First-principles data

cubic Ta7 W1 [Im-3m] by PW91 => DOS within ~0.2 eV of EF 1.234 states/eV per atom